| Compound | Space group | Case | Method | Remark | ΔE vs. the undeformed cell [meV atom⁻¹] |
|---|---|---|---|---|---|
| InGa$_{5}$As$_{3}$Sb$_{3}$ | P3m1, no. 156 | +2.4% biaxial strain in (0001), no Poisson relaxation | DFT-PBEsol | doubtful: two programs disagree under PBEsol | 12.53 |